Ni$_{3}$Pt$_{13}$ (No. 38) was studied in r2SCAN, with independent particles, where its extinction coefficient k of the film at 365 nm equals 3.13 and its Re(ñ) of the film at 365 nm equals 1.56.
Within r2SCAN+rVV10, with independent particles, Li$_{4}$CuAgSb$_{2}$ (No. 10) is found to have an extinction coefficient k of the film at 365 nm of 2.09 and a Re(ñ) of the film at 365 nm of 3.10.
PrRe2SiC (Cmcm) was studied in r2SCAN, with independent particles, where its extinction coefficient k of the film at 365 nm equals 2.41 and its Re(ñ) of the film at 365 nm equals 2.72.
Nb7V2O10 (P4/mmm) was studied in r2SCAN+U, with independent particles, where its extinction coefficient k of the film at 365 nm equals 1.94 and its Re(ñ) of the film at 365 nm equals 2.32.
IrSi$_{2}$ (No. 64) was studied in r2SCAN, with independent particles, where its extinction coefficient k of the film at 365 nm equals 2.09 and its Re(ñ) of the film at 365 nm equals 3.24.
SrBi6S4 (R-3m) was studied in r2SCAN, with independent particles, where its extinction coefficient k of the film at 365 nm equals 2.72 and its Re(ñ) of the film at 365 nm equals 3.71.
Within r2SCAN, with independent particles, ZnSc$_{4}$N$_{3}$ (No. 194) is found to have an extinction coefficient k of the film at 365 nm of 1.23 and a Re(ñ) of the film at 365 nm of 2.35.
ordered Hf$_{0.5}$Ti$_{0.5}$TaRe$_{2}$ (No. 123) was studied in r2SCAN, with independent particles, where its extinction coefficient k of the film at 365 nm equals 2.81 and its Re(ñ) of the film at 365 nm equals 4.03.
Sc$_{3}$ReOs$_{2}$Ge$_{2}$B (No. 38) was studied in r2SCAN, with independent particles, where its extinction coefficient k of the film at 365 nm equals 2.64 and its Re(ñ) of the film at 365 nm equals 3.76.
Co$_{4}$RuBe$_{20}$Al$_{4}$Si (No. 160) was studied in r2SCAN with the gap of HSE06, with independent particles, where its extinction coefficient k of the film at 365 nm equals 2.44 and its Re(ñ) of the film at 365 nm equals 4.04.
Sc$_{2}$GeSe$_{4}$ (No. 166) was studied in r2SCAN+rVV10 with the gap of HSE06, with independent particles, where its extinction coefficient k of the film at 365 nm equals 2.54 and its Re(ñ) of the film at 365 nm equals 4.14.
Within r2SCAN+rVV10 with the gap of HSE06, with independent particles, alpha-MoTe$_{2}$ is found to have an extinction coefficient k of the film at 365 nm of 1.87 and a Re(ñ) of the film at 365 nm of 3.68.
Within r2SCAN with the gap of HSE06, with independent particles, Sc$_{3}$ZrCoRh$_{3}$SbTe$_{3}$ (No. 8) is found to have an extinction coefficient k of the film at 365 nm of 2.15 and a Re(ñ) of the film at 365 nm of 3.54.
Within r2SCAN+rVV10 with the gap of HSE06, with independent particles, ordered Bi$_{2}$Se$_{2.5}$S$_{0.5}$ (No. 11) is found to have an extinction coefficient k of the film at 365 nm of 3.18 and a Re(ñ) of the film at 365 nm of 4.10.
Ga$_{2}$BiSb$_{2}$ (No. 160) was studied in r2SCAN, with independent particles, where its extinction coefficient k of the film at 365 nm equals 2.44 and its Re(ñ) of the film at 365 nm equals 3.22.
Tm$_{6}$BiO$_{12}$ (No. 148) was studied in r2SCAN, with independent particles, where its extinction coefficient k of the film at 365 nm equals 0.26 and its Re(ñ) of the film at 365 nm equals 2.13.
Within r2SCAN with the gap of HSE06, with independent particles, ordered Ta$_{1.5}$Nb$_{1.5}$VIr$_{4}$Ge$_{4}$ (No. 25) is found to have an extinction coefficient k of the film at 365 nm of 2.40 and a Re(ñ) of the film at 365 nm of 4.32.
MoFePb$_2$O$_6$ (No. 12) was studied in r2SCAN+U with the gap of HSE06, with independent particles, where its extinction coefficient k of the film at 365 nm equals 0.66 and its Re(ñ) of the film at 365 nm equals 3.35.